CoMnAsO₆ (C2/c) by r²SCAN+U => electron effective mass 6.50 m_e
Ba₂Mg₃InGe₄ (P4̄m2) by DFT (r2SCAN) => mean Bader atomic volume of barium 28.1 Å³, mean Bader atomic volume of magnesium 7.4 Å³, mean Bader atomic volume of indium 26.2 Å³, mean Bader atomic volume of germanium 36.8 Å³
rhombohedral SmFeN by DFT (r2SCAN) => free-carrier plasma frequency 1.93 eV, root-mean-square Fermi velocity 2.13 ×10⁵ m/s, ρλ 32.3 ×10⁻¹⁶ Ω m², lowest plasma frequency ωp 1.80 eV, largest principal value of ωp 2.16 eV, ρλ product along the best axis 27.9 ×10⁻¹⁶ Ω m²
Sr₂Ag₂RuO₆ (C2/m) by DFT (r2SCAN) => relative change in magnetic moment per unit volumetric strain, (dM/M)/(dV/V) -0.50, bulk modulus 51.5 GPa